Calculated properties

When Y2ZrIr3 [P63/mmc] is calculated with DFT-r2SCAN, the mean Bader basin volume (Y) is 14.9 Å³, the mean Bader basin volume (Zr) is 13.8 Å³ and the mean Bader basin volume (Ir) is 24.3 Å³. When AuCuPSr [P4/nmm, tetragonal] is calculated with DFT-r2SCAN, the mean Bader basin volume (Sr) is 18.5 Å³, the mean Bader basin volume (Cu) is 12.5 Å³, the mean Bader basin volume (Au) is 26.5 Å³ and the mean Bader basin volume (P) is 24.7 Å³. We ran r2SCAN+rVV10 on AgCsS4 [P212121, orthorhombic] and found that its mean Bader basin volume (Cs) is 36.1 Å³, its mean Bader basin volume (Ag) is 21.1 Å³ and its mean Bader basin volume (S) is 26.1 Å³. When Cu4Si6Zr3 [I4/mmm, tetragonal] is calculated with DFT-r2SCAN, the mean Bader basin volume (Zr) is 13.9 Å³, the mean Bader basin volume (Cu) is 12.6 Å³ and the mean Bader basin volume (Si) is 17.1 Å³. We ran DFT-r2SCAN on InLa3 [P63/mmc, hexagonal] and found that its mean Bader basin volume (La) is 30.9 Å³ and its mean Bader basin volume (In) is 39.1 Å³. When PdScSn [P-62c, hexagonal] is calculated with DFT-r2SCAN, the mean Bader basin volume (Sc) is 11.6 Å³, the mean Bader basin volume (Pd) is 23.1 Å³ and the mean Bader basin volume (Sn) is 23.5 Å³. When AuIr3La2Sn4 [P-4m2, tetragonal] is calculated with DFT-r2SCAN, the mean Bader basin volume (La) is 22.6 Å³, the mean Bader basin volume (Ir) is 26.0 Å³, the mean Bader basin volume (Au) is 23.8 Å³ and the mean Bader basin volume (Sn) is 19.6 Å³. When La8Si2Zn [C2/m, monoclinic] is calculated with DFT-r2SCAN, the mean Bader basin volume (La) is 29.1 Å³, the mean Bader basin volume (Zn) is 31.5 Å³ and the mean Bader basin volume (Si) is 32.5 Å³. When YZr2Zn3 [P4/mmm] is calculated with DFT-r2SCAN, the mean Bader basin volume (Y) is 17.1 Å³, the mean Bader basin volume (Zr) is 17.3 Å³ and the mean Bader basin volume (Zn) is 22.0 Å³. We ran DFT-r2SCAN on P2S7Zn2 [C2, monoclinic] and found that its mean Bader basin volume (Zn) is 13.2 Å³, its mean Bader basin volume (P) is 10.3 Å³ and its mean Bader basin volume (S) is 27.4 Å³. When RuSi3Y3 [C2/m, monoclinic] is calculated with DFT-r2SCAN, the mean Bader basin volume (Y) is 16.4 Å³, the mean Bader basin volume (Ru) is 22.0 Å³ and the mean Bader basin volume (Si) is 23.7 Å³. We ran r2SCAN+U on Ca2FeO6Te [P-1, triclinic] and found that its mean Bader basin volume (Ca) is 11.9 Å³, its mean Bader basin volume (Fe) is 9.3 Å³, its mean Bader basin volume (Te) is 8.3 Å³ and its mean Bader basin volume (O) is 13.3 Å³.